First-principles data

α-aluminum(III) oxide, Ce$_{\mathrm{Al}}$ center, defects of charge +1 at 1×10²⁰ cm⁻³, no scattering by free electrons or holes, mean over crystal directions | HSE06 (partly with r2SCAN force constants) + T-matrix and Boltzmann transport (remark: the same calculation in r2SCAN missed its lab check on dopants that give free carriers; the defect's scattering is probably a little low; may not be converged in the phonon mesh) | lattice thermal conductivity κ$_{L}$ at 200 K: 36.6 W/mK | lattice thermal conductivity κ$_{L}$ at 400 K: 18.9 W/mK | lattice thermal conductivity κ$_{L}$ at 600 K: 13.3 W/mK
α-gallium mononitride, Sc$_{\mathrm{Ga}}$ center, neutral defects, 1 × 10²⁰ cm⁻³, directionally averaged | r2SCAN + T-matrix and Boltzmann transport (remark: this method missed its lab check) | lattice thermal conductivity κ$_{L}$ at 200 K: 259 W/mK | lattice thermal conductivity κ$_{L}$ at 400 K: 132 W/mK | lattice thermal conductivity κ$_{L}$ at 600 K: 88.8 W/mK
4H-SiC (space group P63mc), Ti on C's site, 4H polytype, hexagonal (h) C site, charge +2, Ti relaxed off the site, like an interstitial beside a vacancy, no free-carrier scattering, 1e20 defects/cm³, averaged over directions | HSE06 (partly with r2SCAN force constants) + T-matrix and Boltzmann transport (remark: the same calculation in r2SCAN missed its lab check on dopants that give free carriers; the defect's scattering is probably a little low; from a small supercell, whose images affect the defect strongly) | lattice thermal conductivity κ$_{L}$ at 200 K: 279 W/mK | lattice thermal conductivity κ$_{L}$ at 400 K: 121 W/mK | lattice thermal conductivity κ$_{L}$ at 600 K: 84.3 W/mK
C (space group Fd-3m), S on C's site, charge +2, no free-carrier scattering, 1e20 defects/cm³ | HSE06 (partly with r2SCAN force constants) + T-matrix and Boltzmann transport (remark: the same calculation in r2SCAN missed its lab check on dopants that give free carriers; from a small supercell, whose images affect the defect strongly) | lattice thermal conductivity κ$_{L}$ at 200 K: 2290 W/mK | lattice thermal conductivity κ$_{L}$ at 400 K: 800 W/mK | lattice thermal conductivity κ$_{L}$ at 600 K: 603 W/mK